According to r2SCAN+rVV10, LiI (100) with a Sr3SiO5 (101) overlayer has a work of separation W_sep of 0.798 J/m2, a smallest cross-interface atomic separation of 1.73 Å and an interface dipole (ID) of -0.270 eV.
At the r2SCAN+rVV10 level, CuCrO2 (11-20) with a Se (10-10) overlayer shows a work of separation W_sep of 0.583 J/m2, a smallest cross-interface atomic separation of 2.57 Å and an interface dipole (ID) of 0.00210 eV.
According to r2SCAN+rVV10, C2/m Ni3Sn4(001) on F-43m InSb(110) (remark: this method failed a lab check: work of separation) has a work of separation W_sep of 1.03 J/m2.
According to r2SCAN+rVV10, cubic TaN (100) with a ZrGe2 (021) overlayer has a work of separation W_sep of 1.65 J/m2, a smallest cross-interface atomic separation of 2.53 Å and a ΔΦ (ZrGe2 relative to TaN) of 1.63 eV.
At the r2SCAN+rVV10 level, SiC (110) [F-43m] with a RbHoO2 (10-14) overlayer shows a work of separation W_sep of 1.33 J/m2, a smallest cross-interface atomic separation of 1.63 Å and an interface dipole (ID) of -3.35 eV.
At the r2SCAN+rVV10 level, ZnO (11-20) with a ZnGeP2 (100) overlayer shows a work of separation W_sep of 1.52 J/m2, a smallest cross-interface atomic separation of 1.79 Å and an interface dipole (ID) of -0.655 eV.
According to r2SCAN+rVV10, Im-3m Ta(110) on P212121 BeO2H2(001), fit 3 (remark: this method failed a lab check: work of separation) has a work of separation W_sep of 1.47 J/m2.
At the r2SCAN+rVV10 level, Fm-3m LaSe(100) on Fm-3m Pd(100) shows a work of separation W_sep of 3.01 J/m2, a smallest cross-interface atomic separation of 2.52 Å and a ΔΦ (LaSe relative to Pd) of -2.98 eV.
According to r2SCAN+rVV10, BaO (100) with an YPt2 (100) overlayer (remark: this method failed a lab check: work of separation) has a work of separation W_sep of 1.50 J/m2.
According to r2SCAN+rVV10, Cmc21 Ge2ON2(010) on R-3c Al2O3(01-12) has a work of separation W_sep of 2.06 J/m2, a smallest cross-interface atomic separation of 1.85 Å and an interface dipole (ID) of 0.794 eV.
According to r2SCAN+rVV10, NbPd3 (001) with a HfTe3 (001) overlayer has a work of separation W_sep of 2.08 J/m2, a smallest cross-interface atomic separation of 2.58 Å and a ΔΦ (HfTe3 relative to NbPd3) of 0.157 eV.
According to r2SCAN+rVV10, Ge (100) with a BaMg2Sb2 (0001) overlayer, lattice match 2 has a work of separation W_sep of 0.975 J/m2, a smallest cross-interface atomic separation of 2.63 Å and an interface dipole (ID) of -1.09 eV.
At the r2SCAN+rVV10 level, MgO (100) with a Ba2SnO4 (001) overlayer shows a work of separation W_sep of 0.740 J/m2, a smallest cross-interface atomic separation of 2.16 Å and an interface dipole (ID) of -1.74 eV.
At the r2SCAN+rVV10 level, cubic LaAlO3 (100) with a Cu2ZnSnS4 (001) overlayer shows a work of separation W_sep of 1.36 J/m2, a smallest cross-interface atomic separation of 2.08 Å and an interface dipole (ID) of 0.359 eV.
According to r2SCAN+rVV10, Bi2GeTe4 (0001) with a PtO2 (010) overlayer has a work of separation W_sep of 0.404 J/m2, a smallest cross-interface atomic separation of 2.76 Å and an interface dipole (ID) of 2.14 eV.
At the r2SCAN+rVV10 level, BeS (110) with a Pt (110) overlayer (remark: this method failed a lab check: work of separation) shows a work of separation W_sep of 1.72 J/m2.